Simulation summary

the transition state of the gas-phase reaction Hf(CH3O)(MeCp)2(CH3) + SiH3NHSiH3 → Hf(N(SiH3)2)(MeCp)2(CH3) + CH3OH, singlet path; second reactant: a molecular model of an imide bridge; surface modeled: silicon nitride | ωB97X-D3(BJ) | d(Hf–O) of the breaking bond 2.27 Å | MBO of the breaking Hf–O bond 0.55 | d(H–N) of the breaking bond 1.29 Å | MBO of the breaking H–N bond 0.37 | incipient Hf–N bond distance 2.40 Å | Mayer bond index for the forming Hf-N bond 0.48
the third transition state in the aqueous cleavage of the Hf-O bond of Hf(OH)3-OZr(OH)3 (a cluster model of doped or mixed HfO2) by F⁻, 3 further explicit waters, etchant at 1 mol/L, a path on which the metal first binds the new group; at this point: Hf-O breaks | B3LYP-D4/C-PCM | r(Hf–O_leaving) 3.149 Å | imaginary frequency magnitude 102 cm^-1
gaseous Hf(OEt)⁺, singlet, cation of: ethoxohafnium | ωB97X-D3(BJ) | r(Hf-O) 1.790 Å
gaseous Hf(OH)2, name: dihydroxohafnium | ωB97X-D3(BJ) | center–ligand internuclear distance R(Hf–O) 1.913 Å | θ(O–Hf–O) 146 degrees
gas-phase reaction Hf(CH3)2Cp2 + HOSiH2OSiH2OH → Hf(OSiH2OSiH2OH)(CH3)2Cp + CpH, second reactant: a molecular model of a pair of neighbouring silanols; surface modeled: silica | ωB97X-D3(BJ) (remark: the new group bends back onto the metal, which a surface may not allow) | interatomic distance R(Hf-O) of the newly created bond in the first product 2.00 Å | Hf–O Mayer bond order in the first product (new bond) 0.86 | q_Hf (Hirshfeld, product 1) 0.65 e
second intermediate (Int2) for HF2⁻ attack on Hf(OH)3-OHf(OH)3 (a cluster representing HfO2) leading to Hf–O bond rupture in water, 1 further explicit water, etchant at 1 mol/L, a path on which the metal first binds the new group; at this point: with the bond whole and a new group other than water on the metal | B3LYP-D4/C-PCM | r(Hf–O_leaving) 2.041 Å
protolytic elimination of HF from HfF4 + HCOOH to form Hf(HCOO)F3 in the gas phase | ωB97X-D3(BJ) | interatomic distance R(Hf-O) of the newly created bond in the first product 2.18 Å | Hf–O Mayer bond order in the first product (new bond) 1.04 | q_Hf (Hirshfeld, product 1) 0.96 e | length of the newly formed H–F bond in the second product 0.93 Å | Mayer bond order of the new H-F bond in the second product 0.97
gas-phase reaction Hf(CH3CH2NCH3)4 + SiH3OH → Hf(CH3CH2NCH3)3(OSiH3) + CH3CH2NHCH3, second reactant: a molecular model of a lone silanol, in its smallest model; surface modeled: silica | ωB97X-D3(BJ) | interatomic distance R(Hf-O) of the newly created bond in the first product 1.99 Å | Hf–O Mayer bond order in the first product (new bond) 0.92 | q_Hf (Hirshfeld, product 1) 0.72 e | length of the newly formed H–N bond in the second product 1.01 Å | Mayer bond order of the new H-N bond in the second product 0.97
1st TS of Hf-O scission in HfO2 wet etching (etchant H3PO4, water solvent, cluster model Hf(OH)2F-OHf(OH)3), 3 further explicit waters, etchant at 1 mol/L, a path on which the metal first binds the new group; at this point: Hf-O forms | B3LYP-D4/C-PCM | r(Hf–O_leaving) 2.194 Å | imaginary frequency magnitude 75 cm^-1 | Hf···O distance for the bond being formed 2.898 Å | angle θ between the incipient bond and the bond to the leaving group (LG) 59 degrees
gas-phase reaction Hf(CH3O)3Cp + C6H5OH → Hf(OC6H5)(CH3O)2Cp + CH3OH, second reactant: a molecular model of a phenolic hydroxyl; surface modeled: an oxidised carbon mask, or a resist | ωB97X-D3(BJ) | interatomic distance R(Hf-O) of the newly created bond in the first product 1.98 Å | Hf–O Mayer bond order in the first product (new bond) 0.91 | q_Hf (Hirshfeld, product 1) 0.73 e | length of the newly formed H–O bond in the second product 0.96 Å | Mayer bond order of the new H-O bond in the second product 0.98
the gas-phase reaction Hf(CH3O)3Cp + SiF(OH)(OSiH3)2 → Hf(OSiF(OSiH3)2)(CH3O)2Cp + CH3OH, second reactant: a molecular model of a silanol beside a fluoride; surface modeled: silica | ωB97X-D3(BJ) | interatomic distance R(Hf-O) of the newly created bond in the first product 2.00 Å | Hf–O Mayer bond order in the first product (new bond) 0.84 | q_Hf (Hirshfeld, product 1) 0.75 e | length of the newly formed H–O bond in the second product 0.96 Å | Mayer bond order of the new H-O bond in the second product 0.98
intermediate of the Hf(OH)3-OHf(OH)3 + HCl reaction (HfO2 cluster model, Hf–O cleavage, in water), 3 further explicit waters, etchant at 1 mol/L, its parts already together, a path on which the metal first binds the new group; at this point: with the bond whole and a new group other than water on the metal | B3LYP-D4/C-PCM | r(Hf–O_leaving) 2.197 Å | d(Hf–Cl) of the new bond 2.579 Å | entering group–reaction centre–leaving group bond angle 84 degrees
second transition state in the aqueous cleavage of the Hf-O bond of Hf(OH)3-OAl(OH)2(H2O) (a cluster model of doped or mixed HfO2) by HCl, 3 further explicit waters, etchant at 1 mol/L, its parts already together, a path on which the metal first binds the new group; at this point: Hf-O breaks | B3LYP-D4/C-PCM | r(Hf–O_leaving) 2.967 Å | imaginary frequency magnitude 101 cm^-1
transition state in the aqueous cleavage of the Hf-O bond of Hf(OH)3-OZr(OH)3 (a cluster model of doped or mixed HfO2) by acid hydrolysis with H3O⁺, 3 further explicit waters, etchant at 1 mol/L, hydrolysis; at this point: Hf-O breaks | B3LYP-D4/C-PCM | r(Hf–O_leaving) 3.148 Å | imaginary frequency magnitude 132 cm^-1
third intermediate in the aqueous cleavage of the Hf-O bond of Hf(OH)3-OHf(OH)3 (a cluster model of HfO2) by H2PO4⁻, 3 further explicit waters, etchant at 1 mol/L, a path on which the metal first binds the new group; at this point: with the bond whole and a new group other than water on the metal | B3LYP-D4/C-PCM | r(Hf–O_leaving) 2.256 Å
first transition state in the aqueous cleavage of the Hf-O bond of Hf(OH)3-OY(OH)2(H2O) (a cluster model of doped or mixed HfO2) by HF with H3O⁺, 3 further explicit waters, etchant at 1 mol/L, its parts already together, a path on which the metal first binds the new group; at this point: Hf-F forms | B3LYP-D4/C-PCM | r(Hf–O_leaving) 2.098 Å | imaginary frequency magnitude 111 cm^-1 | Hf···F distance for the bond being formed 3.084 Å | angle θ between the incipient bond and the bond to the leaving group (LG) 78 degrees
gas-phase reaction Hf(CH3)2Cp2 + SiH3OH → Hf(OSiH3)(CH3)Cp2 + CH4, second reactant: a molecular model of a lone silanol, in its smallest model; surface modeled: silica | ωB97X-D3(BJ) | interatomic distance R(Hf-O) of the newly created bond in the first product 1.98 Å | Hf–O Mayer bond order in the first product (new bond) 0.94 | q_Hf (Hirshfeld, product 1) 0.59 e | length of the newly formed H–C bond in the second product 1.10 Å | Mayer bond order of the new H-C bond in the second product 1.00
the gas-phase reaction HfI4 + SiH3OH → Hf(OSiH3)I3 + HI, second reactant: a molecular model of a lone silanol, in its smallest model; surface modeled: silica | ωB97X-D3(BJ) | interatomic distance R(Hf-O) of the newly created bond in the first product 1.89 Å | Hf–O Mayer bond order in the first product (new bond) 1.15 | q_Hf (Hirshfeld, product 1) 0.55 e | length of the newly formed H–I bond in the second product 1.61 Å | Mayer bond order of the new H-I bond in the second product 0.99
third transition state in the aqueous cleavage of the Hf-O bond of Hf(OH)3-OHf(OH)3 (a cluster model of HfO2) by two HF, 3 further explicit waters, etchant at 1 mol/L, its parts already together, a path on which the metal first binds the new group; at this point: 2 H transfers | B3LYP-D4/C-PCM | r(Hf–O_leaving) 2.289 Å | imaginary frequency magnitude 639 cm^-1
the second intermediate in the aqueous cleavage of the Hf-O bond of HfF3-OSi(OH)3 (a cluster model of a silicate of Hf) by HF, 3 further explicit waters, etchant at 1 mol/L, a path on which the metal first binds the new group; at this point: with the bond whole and a new group other than water on the metal | B3LYP-D4/C-PCM | r(Hf–O_leaving) 2.053 Å
the gas-phase reaction HfCp2Cl2 + Si(OH)(CH3)(OSiH3)2 → Hf(OSi(CH3)(OSiH3)2)Cp2Cl + HCl, second reactant: a molecular model of a silanol beside a methyl; surface modeled: a low-k organosilicate | ωB97X-D3(BJ) | interatomic distance R(Hf-O) of the newly created bond in the first product 1.98 Å | Hf–O Mayer bond order in the first product (new bond) 0.92 | q_Hf (Hirshfeld, product 1) 0.59 e | length of the newly formed H–Cl bond in the second product 1.28 Å | Mayer bond order of the new H-Cl bond in the second product 0.99
gaseous Hf(OEt)2, name: diethoxohafnium | ωB97X-D3(BJ) | center–ligand internuclear distance R(Hf–O) 1.902 Å | θ(O–Hf–O) 138 degrees
second intermediate in the aqueous cleavage of the Hf-O bond of HfF3-OSi(OH)3 (a cluster model of a silicate of Hf) by H2O2 (keeping its O-O bond), 3 further explicit waters, etchant at 1 mol/L, a path on which the metal first binds the new group; at this point: with the bond whole and a new group other than water on the metal | B3LYP-D4/C-PCM | r(Hf–O_leaving) 2.295 Å
first reaction intermediate formed when the HF2⁻ ion cleaves the Hf-O bond of Hf(OH)3-OHf(OH)3 (a model cluster for HfO2) in aqueous solution, no further explicit waters, etchant at 1 mol/L, a path on which the metal first binds the new group; at this point: with the bond whole and a new group other than water on the metal | B3LYP-D4/C-PCM | r(Hf–O_leaving) 1.989 Å | d(Hf–F) of the new bond 1.997 Å | entering group–reaction centre–leaving group bond angle 99 degrees
second transition state in the aqueous cleavage of the Hf-O bond of Hf(OH)3-OAl(OH)2(H2O) (a cluster model of doped or mixed HfO2) by HF2⁻, 3 further explicit waters, etchant at 1 mol/L, a path on which the metal first binds the new group; at this point: Hf-F forms | B3LYP-D4/C-PCM | r(Hf–O_leaving) 2.105 Å | imaginary frequency magnitude 86 cm^-1 | Hf···F distance for the bond being formed 3.034 Å | angle θ between the incipient bond and the bond to the leaving group (LG) 53 degrees
the second transition state in the aqueous cleavage of the Hf-O bond of Hf(OH)3-OY(OH)2(H2O) (a cluster model of doped or mixed HfO2) by F⁻, 3 further explicit waters, etchant at 1 mol/L, a path on which the metal first binds the new group; at this point: Hf-O breaks | B3LYP-D4/C-PCM | r(Hf–O_leaving) 3.302 Å | imaginary frequency magnitude 101 cm^-1
the gas-phase reaction HfCp2Cl2 + HOSiH2OSiH2OH → Hf(OSiH2OSiH2OH)Cp2Cl + HCl, second reactant: a molecular model of a pair of neighbouring silanols; surface modeled: silica | ωB97X-D3(BJ) | interatomic distance R(Hf-O) of the newly created bond in the first product 1.97 Å | Hf–O Mayer bond order in the first product (new bond) 0.96 | q_Hf (Hirshfeld, product 1) 0.59 e | length of the newly formed H–Cl bond in the second product 1.28 Å | Mayer bond order of the new H-Cl bond in the second product 0.99
gas-phase reaction Hf(CH3)2Cp2 + SiF(OH)(OSiH3)2 → Hf(OSiF(OSiH3)2)(CH3)Cp2 + CH4, second reactant: a molecular model of a silanol beside a fluoride; surface modeled: silica | ωB97X-D3(BJ) | interatomic distance R(Hf-O) of the newly created bond in the first product 2.00 Å | Hf–O Mayer bond order in the first product (new bond) 0.84 | q_Hf (Hirshfeld, product 1) 0.59 e | length of the newly formed H–C bond in the second product 1.10 Å | Mayer bond order of the new H-C bond in the second product 1.00
gas-phase reaction HfI4 + C6H5OH → Hf(OC6H5)I3 + HI, second reactant: a molecular model of a phenolic hydroxyl; surface modeled: an oxidised carbon mask, or a resist | ωB97X-D3(BJ) | interatomic distance R(Hf-O) of the newly created bond in the first product 1.88 Å | Hf–O Mayer bond order in the first product (new bond) 1.14 | q_Hf (Hirshfeld, product 1) 0.53 e | length of the newly formed H–I bond in the second product 1.61 Å | Mayer bond order of the new H-I bond in the second product 0.99
second transition state in the aqueous cleavage of the Hf-O bond of HfF3-OSi(OH)3 (a cluster model of a silicate of Hf) by HF2⁻, 3 further explicit waters, etchant at 1 mol/L, a path on which the metal first binds the new group; at this point: H transfer | B3LYP-D4/C-PCM | r(Hf–O_leaving) 2.201 Å | imaginary frequency magnitude 619 cm^-1
third transition state in the aqueous cleavage of the Hf-O bond of Hf(OH)3-OHf(OH)3 (a cluster model of HfO2) by NH2OH (by its O), 3 further explicit waters, etchant at 1 mol/L, a path on which the metal first binds the new group; at this point: Hf-O breaks | B3LYP-D4/C-PCM | r(Hf–O_leaving) 3.275 Å | imaginary frequency magnitude 77 cm^-1
gas-phase reaction Hf(CH3O)3Cp + Si(OH)(CH3)(OSiH3)2 → Hf(OSi(CH3)(OSiH3)2)(CH3O)2Cp + CH3OH, second reactant: a molecular model of a silanol beside a methyl; surface modeled: a low-k organosilicate | ωB97X-D3(BJ) | distance between the Hf and O atoms of the reacting bond in the first reactant 1.94 Å | Mayer bond order (MBO) of the reactive Hf–O bond in the first reactant 1.02 | q(Hf) (Hirshfeld, reactant 1) 0.73 e | internuclear distance of the reacting H–O bond in the second reactant 0.96 Å | MBO(H–O) for the reacting bond in the second reactant 0.93